formula, symmetry, system, method, result
SiAs4Te7, P-3m1, electrons, HSE06 + SOC, Seebeck coefficient S at T = 300 K and doping concentration 1e+18 cm⁻³ -255 μV/K; Seebeck coefficient S at T = 300 K and doping concentration 1e+19 cm⁻³ -206 μV/K; Seebeck coefficient S at T = 300 K and doping concentration 1e+20 cm⁻³ -113 μV/K; Seebeck coefficient S at T = 300 K and doping concentration 1e+21 cm⁻³ -44 μV/K
orthorhombic RbK2U2S7, Cmcm, -, r2SCAN+rVV10, ΔHf -1.52 eV/atom
La2MgMnO6, R-3, -, r2SCAN + SOC, orbital moment of Mn with magnetisation in the [−0.17 0.22 1] direction -0.014 μB; orbital moment of Mn with magnetisation in the [0.84 1 −0.01] direction -0.012 μB
orthorhombic NbNi2Ir, Cmcm, 193Ir Mössbauer effect, r²SCAN, nuclear quadrupole splitting of Ir 2.11 mm/s; principal component of the electric field gradient at the iridium site 12.7 ×10²¹ V/m²; EFG asymmetry parameter η at the Ir site 0.71